Calculated properties

Crystal  System  Theory  Remark  Polarization reversal barrier [meV per formula unit]
w-ZnO:Mg with Mg at 50% of cation sites, located in every other (0001) cation plane  stress-free, Zn24Mg24O48 cell, lowest unconstrained path found for polarization reversal in 48 formula units  HSE06 on r²SCAN+rVV10 geometries  not checked against measurements; its saddle is one of uniform reversal  48.1
wurtzite GaN with B on 8.33% of the cation sites  (0001) film at +2% biaxial strain, one quasi-random Ga44B4N48 cell, lowest unconstrained path found for polarization reversal in 48 formula units  PBEsol  not checked against measurements  99.9
wurtzite AlN co-doped with Ca (16.7% of cation sites) and Zr (16.7% of cation sites)  stress-free, one quasi-random Al32Ca8Zr8N48 cell, lowest unconstrained path found for polarization reversal in 48 formula units  HSE06 on r²SCAN+rVV10 geometries  not checked against measurements  25.3
wurtzite AlN with La on 16.7% of the cation sites  (0001) film at -2% biaxial strain, one quasi-random Al40La8N48 cell, lowest unconstrained path found for polarization reversal in 48 formula units  PBEsol  not checked against measurements  44.7